Computed values

[r²SCAN+rVV10] lone Fe ad-atom on Cu(100): distance to the nearest Cu atom (at the easiest hop's saddle) = 2.33 Å, height above the clean surface's outermost atom (at the easiest hop's saddle) = 1.84 Å, Bader charge (at the easiest hop's saddle) = 0.31 e, magnitude of its Hirshfeld spin moment (at the easiest hop's saddle) = 3.48 μB